loss of one H atom from adsorbed CH2NH2 to the Mo(110) surface, leaving CH2NH* and H* by RPBE//rev-vdW-DF2 (remark: not checked against measurements) → reaction energy relative to isolated adsorbed species, without coadsorbate interactions -0.73 eV
the reaction AlI* + H* → Al* + HI* on Al-terminated γ-TiAl(110) by rev-vdW-DF2 (remark: this method puts whole depositions too far uphill) → reaction energy relative to isolated adsorbed species, without coadsorbate interactions 2.48 eV
bare Ru(0001), reaction HfCp(NMe2)3 → C11H22HfN3* + H* (by C-H scission; HfCp(NMe2)3 = (cyclopentadienyl)tris(dimethylamido)hafnium) at a full inhibitor layer of benzaldehyde (bound by benzaldehyde → C7H5O* + ½ H2; 2.5 per nm²), less one molecule per cell,, 1.57 nm² cell by rev-vdW-DF2//r2SCAN+rVV10 (remark: not checked against measurements) → ΔE_rxn (separated reactants → adsorbed products) -0.70 eV
H-terminated 4H-SiC(000-1) (except at the reaction site), reaction SiH2Cl* + H* → SiH2* + HCl(g) (elimination from an adsorbed fragment; the group's Cl leaves with the other site's H, and its Si atom bonds to that site) at two neighbouring top atoms (C-SiH2Cl and C-H), 0.98 nm² supercell by HSE06-D3(BJ)//r2SCAN+rVV10 with a CCSD(T) cluster correction (remark: not checked against measurements) → reaction energy ΔE with the products at infinite separation 2.93 eV, reaction energy (to the adsorbed products, before desorption) 2.66 eV, ΔE_des (gaseous product) 0.28 eV
the reaction H2* + Cl* → HCl* + H* on Rh(111) precovered with 4.0 Cl per nm², 1.01 nm² cell by r2SCAN+rVV10//rev-vdW-DF2 (remark: not checked against measurements; an adsorbed state may be short-lived; the slab's lower magnetic state isn't used) → reaction energy relative to isolated adsorbed species, without coadsorbate interactions 0.77 eV
*AlH(CH3)2Br + *ScBr2 → *Al(CH3)2Br + *ScHBr2 on the mixed Al/Sc-terminated Al3Sc(111) surface by optB88-vdW//rev-vdW-DF2 (remark: this method puts whole depositions too far uphill) → reaction energy relative to isolated adsorbed species, without coadsorbate interactions -0.13 eV
the reaction CH2NCCH* → CH2NCC* + H* on Ni/Si-terminated NiSi(111) by rev-vdW-DF2 (remark: not checked against measurements) → reaction energy relative to isolated adsorbed species, without coadsorbate interactions 0.40 eV
amorphous Si28B6P4O75 (BPSG, 3 B : 2 P : 14 Si), reaction B-O + H2O → B-OH + H-O of one molecule with one B-O bond, at one 1.36 Å bond selected for low product energy, attacked B coordinated by 3 O, leaving O by 1 B and 1 Si, B–O–Si angle 149° by PBE0-D3(BJ) on r2SCAN+rVV10 geometries (remark: the same calculation in r2SCAN+rVV10 missed its lab check on reaction energies; the glass is a bond-switching model; other bonds change too) → E(product) − E(empty glass) − E(free molecule) -0.85 eV
Si(111) with a monolayer of H (one on each outermost Si atom), etch step (*Si)SiHCl2 → *SiH + SiCl2(g) (SiCl2 leaving), 1.15 nm² surface cell by HSE06-D3(BJ)//r2SCAN+rVV10 with a ωB97M-V cluster correction (remark: r2SCAN+rVV10 missed its lab check on desorption) → reaction energy ΔE with the products at infinite separation 1.84 eV, E_des of the gaseous product 0.39 eV
amorphous SiO2 with 4.1 OH/nm², reaction [C5H13O2Si]* + Mo(PhEt)2 → [C5H13O2Si]Mo(PhEt)* + PhEt (Mo(PhEt)2 = bis(ethylbenzene)molybdenum) at a full inhibitor layer of trimethoxy(propyl)silane (bound by Si(nPr)(OMe)3 + H* → SiC5H13O2* + CH4O; 2.8 per nm²), less one molecule per cell,, 1.45 nm² supercell by optB88-vdW//r2SCAN+rVV10 (remark: not checked against measurements; one patch of a glass that a learned potential made; the slab has a lower form) → overall reaction energy, separated reactants to separated products 1.70 eV
the reaction AlF2* → AlF* + F* on W(110) by optB88-vdW//rev-vdW-DF2 (remark: this method puts whole depositions too far uphill) → reaction energy relative to isolated adsorbed species, without coadsorbate interactions 0.27 eV
the reaction Al(CH3CH(CH2)CH3)2(CH2CHCH2)* → Al(CH3CH(CH2)CH3)2* + CH2CHCH2* on Al/Rh-terminated RhAl(110) by r2SCAN+rVV10//rev-vdW-DF2 (remark: this method puts whole depositions too far uphill; a bond is so stretched that an adsorbate may be little more than its pieces) → reaction energy relative to isolated adsorbed species, without coadsorbate interactions -0.52 eV
reaction Rh(acac)(CO)2* → Rh(CH3C(O)CHC(CH2)O)(CO)2* + H* on Si-terminated MnP-type RhSi(011) (axes b < a < c), acac: acetylacetonate by RPBE//rev-vdW-DF2 (remark: this method puts whole depositions too far uphill) → reaction energy relative to isolated adsorbed species, without coadsorbate interactions -0.19 eV
protonation of adsorbed acac by N2H4* to form Hacac* and NH2NH* on Ir(211), Hacac: acetylacetone (enol), acac: acetylacetonate by RPBE//rev-vdW-DF2 (remark: not checked against measurements) → reaction energy relative to isolated adsorbed species, without coadsorbate interactions 0.29 eV
loss of one Cl atom from adsorbed Al(CH3)Cl to the Cu(111) surface, leaving Al(CH3)* and Cl* by r2SCAN+rVV10//rev-vdW-DF2 (remark: this method puts whole depositions too far uphill) → reaction energy relative to isolated adsorbed species, without coadsorbate interactions 0.07 eV
amorphous Al2O3 with 7.2 OH/nm², reaction Mo(CO)6 → Mo(CO)5* + CO at a full inhibitor layer of ethanol (bound by EtOH + OH* → C2H5O* + H2O; 5.4 per nm²), less one molecule per cell,, 1.11 nm² supercell by r2SCAN+rVV10 (remark: not checked against measurements; one patch of a glass that a learned potential made; the separated products may be too high; the slab has a lower form) → overall reaction energy, separated reactants to separated products 2.11 eV